At the r²SCAN level, NiY<sub>2</sub>Zn (Amm2) shows a shear modulus μ of 15 GPa and a tensile modulus of 43 GPa.